Simulation summary

Task: estimate the RPBE//rev-vdW-DF2 result for the surface reaction CH<sub>3</sub>CH(C)CH<sub>3</sub>_ads → CH<sub>3</sub>C(C)CH<sub>3</sub>_ads + H_ads on NiAl(110), Al/Ni termination.
Answer: activation energy from the adsorbed reactant 0.90 eV